Compound	Space group	System	Method	Remark	Result
reaction Rh(acac)(cod)(g) + 67/2 O3(g) → Rh(s) + 13 CO2(g) + 67/2 O2(g) + 19/2 H2O(g)	-	acac: acetylacetonate, cod: 1,5-cyclooctadiene	optB88-vdW//rev-vdW-DF2	this method missed its lab check, putting depositions too far uphill	reaction energy (electronic) -114.58 eV; free energy of reaction, ΔGr, at 200 °C and a partial pressure of 1 bar for each gas -129.20 eV; free energy of reaction, ΔGr, at 300 °C and a partial pressure of 1 bar for each gas -132.35 eV; free energy of reaction, ΔGr, at 400 °C and a partial pressure of 1 bar for each gas -135.42 eV
Fe-substituted wurtzite GaN (4.17% cation-site substitution)	-	cell relaxed to zero stress, single Ga46Fe2N48 SQS, lowest-energy polarization inversion path found with no imposed uniformity, 48 f.u.	r2SCAN+rVV10	not checked against measurements	ferroelectric switching barrier 123.3 meV per formula unit
IGZO	P2/m	gallium-on-zinc antisite defect complexed with a lithium-on-zinc substitution, Ga and Zn ordered in rows, charge +1, spin 1/2, about C1 symmetry, nucleus: Ga with 5 O at 1.87 to 2.12 Å, 1.92 Å from the atom with the most spin	HSE06	the sign means little, as η is near 1	⁶⁹Ga quadrupole coupling constant 13.4 MHz; quadrupolar asymmetry parameter ηQ 0.95
carbon	Fd-3m	substitutional nickel, charge state +2, free-carrier scattering neglected, defect concentration 1 × 10²⁰ cm⁻³, T = 300 K, RTA	PBEsol (partly with r2SCAN force constants) + T-matrix and Boltzmann transport	the same calculation in r2SCAN missed its lab check on dopants that give free carriers; from a small supercell, whose images affect the defect strongly	upper cutoff frequency for 50% of the cumulative phonon thermal conductivity 10 THz; cutoff phonon mean free path for 50% accumulation of κ_lat 250 nm